1. an As vacancy near the interface of Al2O3 on As-terminated GaAs(001), 9.4 Å into the GaAs from interface 1, the upper As-terminated (001) face of GaAs against Al2O3, at a site bonded to 4 Ga: HSE06 (remark: one site in one model; a metastable level; the defect moves or rebonds away from this site; not converged with the cell's size; this method missed its lab check) (-1/-2) charge transition level above the VBM of GaAs 1.23 eV, depth of the (-1/-2) level below the GaAs conduction band minimum 0.02 eV, thermodynamic charge-state transition energy (-1/-2) measured from the valence band top of amorphous Al2O3 5.14 eV, separation between the amorphous Al2O3 conduction-band edge and the -1/-2 trap level, EC − Et 0.29 eV, (-2/-3) charge transition level above the VBM of GaAs 0.69 eV, depth of the (-2/-3) level below the GaAs conduction band minimum 0.55 eV